Computed values

BaPtF6 (#166), conduction electrons by HSE06 + SOC => maximum power factor divided by relaxation time at room temperature 34 ×10¹⁰ W/(m K² s), maximum power factor divided by relaxation time at 600 K 50 ×10¹⁰ W/(m K² s), maximum power factor divided by relaxation time at 900 K 52 ×10¹⁰ W/(m K² s)
Cs2PdI2Br4 (#139), conduction electrons by r2SCAN + SOC (remark: The undoped crystal's own electrons and holes change the coefficient by 10 μV/K or more up to 10¹⁸ per cm³ at 600 K and up to 10¹⁹ at 900 K, and the second set's often at heavier doping and lower temperature too. Those values hang on the gap, and on giving electrons and holes the same relaxation time. r2SCAN usually makes a gap too narrow. HSE06 gives these bands a gap of 1.02 eV) => (S²σ/τ)_max at room temperature subject to abs(S) ≥ 100 μV/K 12 ×10¹⁰ W/(m K² s)